Formula	Symmetry	System	Method	Remark	Result
KCuTiN2 (potassium copper titanium nitride)	P-4m2, No. 115	-0.5% biaxial strain in the (001) plane	DFT (LDA)	without LO-TO splitting	top optical phonon 566 cm-1
Mn2Fe2CoNi3	P4mm	+3% biaxial strain in the (001) plane	DFT-PBEsol	-	net moment 1.16 μB/atom